{"compound": "one C atom on unsupported pristine monolayer WS₂ in the 1H phase", "system": "at its deepest site", "method": "HSE06-D3(BJ) on r2SCAN+rVV10 geometries", "remark": "a lower state that displaces an atom of the sheet isn't counted", "calculated gap between the filled and empty levels at Γ (in a periodic sheet of 81 atoms) [eV]": 2.42}